{"compound": "gaseous MoCl4(NCMe)⁻", "system": "quartet, anion of: (acetonitrile)tetrachloromolybdenum", "method": "ωB97X-D3(BJ)", "largest Cl-Mo-N angle [degrees]": 170}
{"compound": "the reaction CH2C(O)O* + O* → CHC(O)O* + OH* on Mo(110)", "method": "RPBE//rev-vdW-DF2", "activation barrier from the separately adsorbed reactants [eV]": 1.65}